First-principles data

Formula	Space group	Functional	Splitting of the top two valence bands [eV]
RbUO3I	P21/m	r2SCAN+rVV10	0.00
TiHTeI	R3m	r2SCAN+rVV10	0.24
NaSr2LaSe4	P2/m	r2SCAN+rVV10	0.00
F6 Ra2 Sr1	Immm, No. 71	DFT (r2SCAN)	0.00
Ag2 Ba1 S2 Si1 Te2	Fmm2, No. 42	r2SCAN+rVV10	0.79
Ho2 O4 S1 Si1	Pbcm, No. 57	DFT (r2SCAN)	0.00
BaSe (barium monoselenide)	R3m, No. 160	r2SCAN+rVV10	0.27
Ca6 Cl1 I2 N3	P-3m1, No. 164	DFT (r2SCAN)	0.00
PbTiO<sub>3</sub> (lead titanium oxide)	C2/c, No. 15	DFT (r2SCAN)	0.00
Ag1 As1 Ca2 O6	Cmc2<sub>1</sub>, No. 36	DFT (r2SCAN)	0.10
Hf<sub>3</sub>N<sub>4</sub> (trihafnium tetranitride)	Pnma, No. 62	DFT (r2SCAN)	0.24
Ba3 Na1 O6 Sb1	R-3c, No. 167	DFT (r2SCAN)	0.00
Br8 In3 Na3 Pb1	R-3m, No. 166	r2SCAN+rVV10	0.18
Bi3GaO6	Cmc21	DFT (r2SCAN)	0.00
LiSiON	Pca21	DFT (r2SCAN)	0.00
LiMg2ReN4	Pmn21	DFT (r2SCAN)	0.00
bloedite (Na<sub>2</sub>Mg(SO<sub>4</sub>)<sub>2</sub>·4H<sub>2</sub>O)	-	DFT (r2SCAN)	0.00
K2CeBr4Cl2	C2/m	r2SCAN+rVV10	0.14
C<sub>15</sub>H<sub>15</sub>O<sub>2</sub>RuS	P-1, No. 2	r2SCAN+rVV10	0.75
Pb4InSb3O13	R3m	DFT (r2SCAN)	0.00
Be1 Ge2 Na2 O6	Fdd2, No. 43	DFT (r2SCAN)	0.00
Ba3Bi2WO9	P-3c1	DFT (r2SCAN)	0.08
Ca3 Li1 N5 Si2	C2/c, No. 15	DFT (r2SCAN)	0.14
Cl2 H1 Sm1	R3m, No. 160	r2SCAN+rVV10	1.36